Computed values

At the RPBE level, Ta substituting for Si (Ta_Si) in CoSi2 in Fm-3m, cubic (remark: not checked against measurements) shows a defect formation energy relative to the lowest-energy Ta site at the Co-rich limit where a native defect becomes spontaneous of 0.00 eV, a defect formation energy relative to the lowest-energy Ta site at the Si-rich limit where a native defect becomes spontaneous of 0.39 eV and a ΔEf relative to the most stable Ta site (midpoint chemical potentials) of 0.17 eV.